Computed values

low-density a-InGaZnO4 (ρ = 5.24 g/cm³), O atom (neighbours Ga at 1.87 Å (which has 4 O), In at 2.06 Å (4 O), Zn at 2.14 Å (4 O); 2.46 Å from the defect) at an O vacancy (charge +2; the missing O was bonded to 2 Ga and 1 Zn; nearest metals Zn at 1.7 Å, Ga at 2.6 Å, Ga at 2.8 Å, Ga at 3.6 Å and Ga at 3.7 Å)
functional: HSE06 on r2SCAN geometries
remark: such values missed their lab check; a learned potential made the glass; includes a lasting rearrangement of the glass
¹⁷O NMR quadrupolar coupling parameter C_Q: 7.33 MHz
quadrupolar asymmetry parameter ηQ: 0.31